{"formula": "4H-SiC", "case": "P_{i}, 4H polytype, charge state +1", "xc": "GGA-PBEsol", "remark": "from a small supercell, whose images affect the defect strongly", "dNN(P–C) [Å]": 1.76, "spring constant for stretching between phosphorus and the closest carbon atom [eV/Å²]": 17.7, "separation of phosphorus from its 2nd nearest neighbouring carbon atom [Å]": 1.83, "P–C stretching force constant for the 2nd nearest C atom [eV/Å²]": 12.5, "dNN(P–Si) [Å]": 2.03, "spring constant for stretching between phosphorus and the closest silicon atom [eV/Å²]": 25.0}